Calculated properties

| formula | space group | case | theory | remark | highest optical phonon frequency at Γ [cm-1] |
|---|---|---|---|---|---|
| RhIn2 | Cmc21 | under uniaxial strain of -3% in the [001] direction | hybrid DFT (HSE06) | without LO-TO splitting | 230 |